{"formula": "intermetallic Ta2CoAl3", "sg": "R-3m", "xc": "HSE06", "mean atomic volume [Å3/atom]": 14.5}